First-principles data

2×1 reconstructed Si0.5Ge0.5(100) surface, each dimer atom bearing one H, with O added at a density of 3.3 per square nanometre, recoil ejection of SiH from the surface, single trajectory, 15.58 eV kick to the whole SiH group along the outward normal (1 Si-Ge and 2 Si-O surface bonds, Si 1.36 Å below the topmost atom), 1.22 nm² surface cell at 0 K; r2SCAN molecular dynamics; highest force resisting detachment of SiH from the surface 7.81 eV/Å; SiH height relative to its initial position at maximum force 0.850 Å; polar emission angle of SiH on clearing the surface 56 °; parallel kinetic energy E∥ of SiH on clearing the surface 1.29 eV; internal kinetic energy of SiH at the moment of escape 0.15 eV; Ek(slab) when the SiH gets clear of the surface 2.87 eV